| Formula | Space group | Method | Result |
|---|---|---|---|
| K4PdPu3O12 | Im-3m | r2SCAN+U | mean atoms-in-molecules (AIM) basin volume for K 17.7 Å³; mean atoms-in-molecules (AIM) basin volume for Pd 14.8 Å³; mean atoms-in-molecules (AIM) basin volume for Pu 13.6 Å³; mean atoms-in-molecules (AIM) basin volume for O 14.2 Å³ |
| Bi2FeAlO6 | R3 | r2SCAN+U | magnitude of the Fe spin magnetic moment with spin-orbit coupling 3.95 Bohr magnetons |
| MgRhPdZn | F-43m | r²SCAN | heat of formation -0.60 eV atom⁻¹ |
| Sr2Mg4Ga3Al | P-4m2 | r²SCAN | absorptive part of the interband relative permittivity at 0.5 eV 83; absorptive part of the interband relative permittivity at 0.75 eV 31; absorptive part of the interband relative permittivity at 1 eV 27; absorptive part of the interband relative permittivity at 1.25 eV 17; absorptive part of the interband relative permittivity at 1.5 eV 9.1; absorptive part of the interband relative permittivity at 2 eV 15 |
| tetragonal Ba2HgTe2F2 | P-4m2 | HSE06 | theoretical smallest direct band-gap energy Eg,dir 1.92 eV; theoretical Eg^SOC 1.66 eV; theoretical min. direct gap (incl. SOC) 1.66 eV |
| LaAuBi2 | P4/nmm | r2SCAN+rVV10 | unscreened intraband plasma energy 4.45 eV; minimum Drude plasma frequency over polarization directions 2.68 eV; lowest plasmon frequency 12.14 eV; quasi-static Q_LSPR (−ε1/ε2) at 633 nm 0.14; solar absorptance αs (opaque) 39 %; daylight transmittance of a 10 nm film 20 % |
| UNiB4 | I4/mmm | r²SCAN | crystallographic density Dx 9.44 g/cc |
| MoSi2-type FeAl2 | - | r²SCAN | Fe–Al nearest-neighbor distance 2.49 Å |
| tetragonal platinum silicide Pt8Si | I4/mmm | r²SCAN | elastic shear modulus 48.1 GPa; E 136 GPa; Poisson coefficient 0.41; crystallographic density Dx 19.6 g/cc; incompressibility K 267 GPa; elastic anisotropy (universal index) 1.9 |
| monoclinic titanium phosphide Ti7P4 | C2/m | r²SCAN | (ρλ)_max (worst transport axis) 43.5 ×10⁻¹⁶ Ω m²; current spin polarisation P -3 % |
| tetragonal TiV4Mo5 intermetallic | P4/mmm | r²SCAN | absorptive part of the interband relative permittivity at 3 eV 23; absorptive part of the interband relative permittivity at 5 eV 15 |
| monoclinic thallium cerium scandium sulfide Tl3CeSc2S6 | C2/m | r2SCAN+rVV10 | density of states effective mass for electrons 1.3 m_e; conduction band effective density of states Nc at 300 K 3.9e+19 cm^-3; spacing of the two lowest conduction bands in the spin channel of the CBM 0.13 eV; absolute energy difference between the majority- and minority-spin conduction band edges 0.03 eV; density-of-states mass md* for holes 18 m_e; Nv at 300 K 2e+21 cm^-3 |
| hexagonal titanium nickel arsenide TiNiAs | P-62m | r²SCAN | Ni–As nearest-neighbor distance 2.36 Å; Ti–As nearest-neighbor distance 2.57 Å |
| BaNiGe3 | I4mm | r²SCAN | K0 77 GPa |
| triclinic Li3Ag3P2S8 | P1 | r2SCAN shifted to the HSE06 gap | E_onset (direct absorption, α = 1/μm) 3.54 eV; theoretical absorption onset relative to the band gap 0.23 eV; E_onset (direct absorption, α = 10/μm) 3.93 eV; α_dir(589 nm) 0.00 per μm; photovoltaic efficiency limit of a 0.5 μm film from direct optical transitions 1.2 % |
| trigonal Ti3Ni2Au intermetallic | P-3m1 | r²SCAN | density of states at the Fermi level with spin-orbit coupling 0.58 per eV per atom |